Simulation summary

Formula	Case	Method	Remark	Result
gadolinium- and titanium-doped Pca2_1 Hf₀.₅Zr₀.₅O₂ with the two dopants on 6.25% and 3.12% of the cation sites respectively and 1.56% of the O sites vacant for charge compensation	σ = 0, Zr₁₅Hf₁₄Gd₂TiO₆₃ SQS (one configuration), homogeneous P reversal through P4_2/nmc	r2SCAN+rVV10	not checked against measurements	polarisation switching barrier 31.7 meV per formula unit; energy difference between the reversed and initial states at fixed dopant positions 3.1 meV per formula unit; spontaneous polarization Ps (half the switched charge along c) 48.0 μC/cm²
polar orthorhombic (Pca21) ZrO2 with Lu on 12.5% of the cation sites and Nb on 12.5% of the cation sites	stress-free, one quasi-random Zr24Lu4Nb4O64 cell, uniform polarization reversal with the polar and spacer layers swapping roles	DFT (PBEsol)	not checked against measurements; another path to the same state is lower	polarisation switching barrier 84.0 meV per formula unit
wurtzite-structure AlN containing 8.33 at.% magnesium and 8.33 at.% titanium relative to total cations	stress-free, one Al₄₀Mg₄Ti₄N₄₈ SQS, homogeneous ferroelectric reversal along the path through the layered-hexagonal nonpolar reference	HSE06 on r2SCAN+rVV10 geometries	not checked against measurements	polarisation switching barrier 143.1 meV per formula unit
polar orthorhombic (Pca2_1) Hf₀.₅Zr₀.₅O₂, W on 12.5% of cation sites, compensating cation vacancies on 6.25% of cation sites	σ = 0, Zr₁₄Hf₁₂W₄O₆₄ SQS (one configuration), homogeneous P reversal through P4_2/nmc	HSE06 on r2SCAN+rVV10 geometries	not checked against measurements; the polar phase is strongly distorted; the tetragonal structure is distorted	polarisation switching barrier 85.0 meV per formula unit
wurtzite-structure AlN containing 16.7 at.% zinc and 8.33 at.% tantalum relative to total cations	stress-free, one Al₃₆Zn₈Ta₄N₄₈ SQS, homogeneous ferroelectric reversal along the path through the layered-hexagonal nonpolar reference	DFT-LDA	not checked against measurements	polarisation switching barrier 170.5 meV per formula unit; energy difference between the reversed and initial states at fixed dopant positions 1.9 meV per formula unit; spontaneous polarization Ps (half the switched charge along c) 132.3 μC/cm²
Ce-doped polar orthorhombic ZrO₂ (Pca2₁) with Ce on 6.25% of cation sites	film orientation (001), biaxial strain -1%, one Zr₃₀Ce₂O₆₄ SQS, switching path: uniform, via Pbcm, oxygen through the cation planes	DFT (PBEsol)	not checked against measurements	polarisation switching barrier 131.3 meV per formula unit; energy difference between the reversed and initial states at fixed dopant positions -0.2 meV per formula unit; spontaneous polarization Ps (half the switched charge along c) 67.8 μC/cm²
lanthanum-doped wurtzite AlN, 25% of cation sites, column-ordered along the c direction	mechanically free, Al₃₆La₁₂N₄₈ cell, lowest of the unconstrained pathways found for reversing the polarization of 48 formula units	DFT (PBEsol)	not checked against measurements	polarisation switching barrier 64.4 meV per formula unit
w-AlN:Sc with Sc at 33.3% of cation sites	Al₃₂Sc₁₆N₄₈ SQS (one configuration), (0001) film strained biaxially by -3%, homogeneous +P to -P or reverse switching through the layered hexagonal structure	HSE06 on r2SCAN+rVV10 geometries	not checked against measurements	polarisation switching barrier 462.3 meV per formula unit